Calculated properties

Formula, Space group, Case, Functional, Remark, Result, lab value
Sr2YInTe4, "P2/m, No. 10", -, r2SCAN, -, avg. NN distance at the Y site (6 neighbors) 3.153 Å, -
KInAs, C2/m, -, TM, -, E_f -0.43 eV/atom, -
InSb3Se2Te4, Imm2, -, LDA, -, D(E) averaged from about 0.2 eV below to about 0.2 eV above EF 0.492 states/eV per atom, -
Ta4MoSi3C8, "P3m1, No. 156", -, PBEsol+DMFT, -, largest lasting magnetic moment of any d shell in the paramagnetic regime 0.249 μ_B; largest instantaneous d-shell magnetic moment 1.767 μ_B; ratio of the quasiparticle effective mass to the band mass 1.054, -
SrTaNO2, "Pmc21, No. 26", uniaxial [010] strain of -1%, PET-MAD-S 1.6 (machine-learned potential), -, E(ε) − E(0) 0.997 meV/atom; longitudinal stress in uniaxial tension (+) or compression (−) -2.285 GPa, -
NiMgAs, "F-43m, No. 216", -, PBEsol, -, bulk elastic modulus 102 GPa, -
Cu3AgO4, "P2, No. 3", -, HSE06, "doubtful: the average over energy may be far from the value at the Fermi level itself, and can even change the other way", D(E) averaged from about 0.4 eV below to about 0.4 eV above EF 0.358 states/eV per atom, -
Ti2Ru3Ni2Al3, "P4mm, No. 99", -, r2SCAN, -, D(E) averaged from about 0.2 eV below to about 0.2 eV above EF 0.310 states/eV per atom, -
Ti4Ir2Si3Ge, "Immm, No. 71", -, PBEsol, -, volume 14.6 Å3/atom, -
YMn2Co2, "I4/mmm, No. 139", -, PBEsol, not the ground state, D(E) averaged from about 0.2 eV below to about 0.2 eV above EF 1.346 states/eV per atom; near-EF spin polarization 49.18 %; maximum site-projected spin moment 2.156 μ_B, -
SrIr2In9, P6/mmm, +1.2% biaxial strain in the (11-20) plane, MACE-MPA-0 (machine-learned potential), -, volume 25.2 Å3/atom, -
CrRh2Sn, "I4/mmm, No. 139", -, PBEsol, -, lattice parameter a 4.032 Å; c lattice constant 7.244 Å; ρ 10.62 g/cm^3; average nearest-neighbour interatomic distance 2.710 Å, "a = 4.093, c = 7.291 Å (tetragonally distorted Heusler)"
Sn2PtTe6, "P-3m1, No. 164", "(10-10) biaxial strain, ε∥ = -3.6%, ε⊥ = 0", LDA, -, calculated band-gap energy 0.00 eV, -
Cs2LiRuC6N6, "Fm-3m, No. 225", -, MS1, -, E_f -0.17 eV/atom, -
Sr4Zr3O10, "I4/mmm, No. 139", uniaxial [110] strain of +1%, HSE06, -, calculated lowest direct bandgap 5.073 eV, -
HfTiP, "P-62m, No. 189", uniaxial [11-20] strain of +1%, PBEsol+SOC, -, D(E) averaged from about 0.2 eV below to about 0.2 eV above EF 0.915 states/eV per atom, -
K2ScH5, P4/mmm, -, PBEsol, -, E_f -0.25 eV/atom, -
In4B3P6Sb, "R3m, No. 160", -, PBEsol, without LO-TO splitting, maximum zone-center phonon frequency (no LO-TO splitting) 720 1/cm, -
Ag6Cu, "R-3, No. 148", -, r2SCAN, -, D(E) averaged from about 0.2 eV below to about 0.2 eV above EF 0.255 states/eV per atom; G_VRH 28.04 GPa; VRH Young's modulus 77.48 GPa; stiffness matrix element C11 157.6 GPa; stiffness matrix element C12 88.42 GPa; stiffness matrix element C13 79.40 GPa, -
SrRuO3, Imma, +2% biaxial strain in the (010) plane, r2SCAN, -, maximum first-shell Ru–neighbour separation r_max 2.030 Å; out-of-plane strain normal to (010) -1.156 %, -
CsKNa2Mg4As4, "I4mm, No. 107", -, PET-OMAD-S (machine-learned potential), -, volume 26.7 Å3/atom, -
Sr2CoPd3Ge4, "P-4m2, No. 115", -, PET-OMat-S (machine-learned potential), -, G_VRH 28.18 GPa; VRH Young's modulus 75.98 GPa; stiffness matrix element C11 121.3 GPa; stiffness matrix element C12 48.87 GPa; stiffness matrix element C13 75.32 GPa; stiffness matrix element C33 110.1 GPa, -
Al5Ga3N4As4, "Cm, No. 8", -, PBEsol, -, volume 16.5 Å3/atom, -
RbKZnSe, "F-43m, No. 216", -, r2SCAN, -, bulk elastic modulus 18 GPa, -